First-principles data

Q: What does MACE-MPA-0 (machine-learned potential) give for neutral interstitial Al in trigonal AlGaN2 in P3m1 (36-atom simulation cell, with respect to the elemental phases)?
A: The formation enthalpy is 5.27 eV.

Task: estimate the PBE result for the neutral Si vacancy in hexagonal Hf5Si3 in P63/mcm (32-site supercell, μ_Si at the Si-rich limit).
Answer: formation enthalpy 3.90 eV

Task: estimate the PBE result for a neutral Te-on-Pt antisite in trigonal PtSeTe in P3m1 (27-atom simulation cell, with respect to the elemental phases) (remark: doubtful: it includes the strain energy of another functional's geometry).
Answer: formation enthalpy 1.85 eV

Q: What does LDA give for a neutral In-on-Sc antisite in rhombohedral InScO3 in R-3 (40-atom simulation cell, with respect to the elemental phases) (remark: doubtful: it includes the strain energy of another functional's geometry)?
A: The formation enthalpy is 5.28 eV.

Q: What does PET-OMAD-S (machine-learned potential) give for a neutral Se-on-Mo antisite (next to 6 S) in monoclinic Mo2Sn2S7Se in Pm (24-atom simulation cell, with respect to the elemental phases) (remark: doubtful: it includes the strain energy of another functional's geometry)?
A: The formation enthalpy is 3.14 eV.

Q: What does MACE-MPA-0 (machine-learned potential) give for the neutral P vacancy (site 1 of 4) in triclinic Nb3TaP4 in P1 (24-atom simulation cell, with respect to the elemental phases)?
A: The formation enthalpy is 3.36 eV.

Task: estimate the r2SCAN result for a neutral H interstitial in matlockite PbFCl (24-atom simulation cell, with respect to the elemental phases) (remark: doubtful: it includes the strain energy of another functional's geometry).
Answer: formation enthalpy 3.02 eV

Task: estimate the PBEsol result for a neutral F interstitial in tetragonal Ge in P43212 (24-atom simulation cell, with respect to the elemental phases).
Answer: formation enthalpy -1.98 eV